Simulation summary

- D022 NbPd3 (space group I4/mmm, tetragonal), -1.2% biaxial strain in the (001) plane: r2SCAN strain normal to the (001) plane 1.311 %
- CaAg2Ge2 (space group I4/mmm, tetragonal), +4.5% biaxial strain in the (001) plane: r2SCAN strain normal to the (001) plane -4.281 %
- Mn3Ir (space group I4/mmm, tetragonal), +2.4% biaxial strain in the (001) plane: PBEsol strain normal to the (001) plane -2.247 %
- BaSrCo4P8 (space group P4/mmm), +1% biaxial strain in the (001) plane: r2SCAN strain normal to the (001) plane -0.689 %
- FeCo2Sn (space group P4/mmm, tetragonal), +0.8% biaxial strain in the (001) plane: PBEsol strain normal to the (001) plane -1.156 %
- VFe8 (space group I4/mmm, tetragonal), +0.75% biaxial strain in the (001) plane: PBEsol (remark: doubtful) strain normal to the (001) plane -0.755 %
- Pb2CdSnS4 (space group P4mm, tetragonal), +1.5% biaxial strain in the (001) plane: r2SCAN strain normal to the (001) plane -0.645 %
- Y6In3O2 (space group I4/mmm, tetragonal), +0.8% biaxial strain in the (001) plane: r2SCAN strain normal to the (001) plane -0.705 %
- Li2MnSiSe4 (space group I-42m), +0.75% biaxial strain in the (001) plane: HSE06 strain normal to the (001) plane -0.897 %
- Sr2Au4AgSn3 (space group P-4m2, tetragonal), -1% biaxial strain in the (001) plane: r2SCAN strain normal to the (001) plane 1.242 %
- Ta8Co (space group I4/mmm, tetragonal), -1% biaxial strain in the (001) plane: r2SCAN strain normal to the (001) plane 1.108 %
- TiTa4Fe5 (space group P4/mmm, tetragonal), -1.2% biaxial strain in the (001) plane: PBEsol strain normal to the (001) plane 1.238 %
- TaNb6 (space group I4/mmm, tetragonal), +1.6% biaxial strain in the (001) plane: r2SCAN strain normal to the (001) plane -1.819 %
- Ru6CoNi3 (space group P4mm), -1.2% biaxial strain in the (001) plane: PBEsol strain normal to the (001) plane 1.400 %
- NbPt3 (space group I4/mmm, tetragonal), +2.4% biaxial strain in the (001) plane: r2SCAN strain normal to the (001) plane -2.641 %
- Sc3TaCo4 (space group P4/mmm, tetragonal), -1% biaxial strain in the (001) plane: r2SCAN strain normal to the (001) plane 1.208 %
- WPd2Pt (space group I4/mmm), +4.5% biaxial strain in the (001) plane: r2SCAN strain normal to the (001) plane -5.270 %
- Zr4N5 (space group I4/m, tetragonal), +0.8% biaxial strain in the (001) plane: r2SCAN strain normal to the (001) plane -0.624 %
- UFe2Si2 (space group I4/mmm, tetragonal), +1.5% biaxial strain in the (001) plane: PBEsol strain normal to the (001) plane -0.951 %
- NbGe2 (space group I4/mmm, tetragonal), +1.5% biaxial strain in the (001) plane: r2SCAN strain normal to the (001) plane -0.636 %
- Mg5PdIn2 (space group I4/mmm), -0.5% biaxial strain in the (001) plane: r2SCAN strain normal to the (001) plane 0.594 %
- SrCu2O2 (space group I41/amd, tetragonal), +2% biaxial strain in the (001) plane: r2SCAN strain normal to the (001) plane -1.346 %
- V3B2 (space group P4/mbm, tetragonal), -1.6% biaxial strain in the (001) plane: r2SCAN strain normal to the (001) plane 0.908 %
- ordered Ta0.5Nb0.5Rh3 (space group P4/mmm, tetragonal), -4.5% biaxial strain in the (001) plane: r2SCAN strain normal to the (001) plane 4.201 %